According to HSE06 hybrid DFT, N on O's site next to Nb on Zr's site in monoclinic ZrO2 in P21/c (charge +1, spin 1/2, on the O site with 3 Zr at a mean 2.09 Å, about C1 symmetry, nucleus: Zr with 6 O at 2.03 to 2.27 Å and 1 N at 2.25 Å, 2.25 Å from the atom with the most spin) (remark: hardly checked against measurements for such a metal; this charge is never the stable one; the isotropic part is numerically unsure by about 3 MHz; the isotropic part lacks core polarization) has a ⁹¹Zr isotropic hyperfine coupling constant of 8.24 MHz.